compound & space group & theory & electron effective mass [mₑ] \\
\hline
ScGaAl2N4 & Cmmm & DFT-PBEsol & 0.52 \\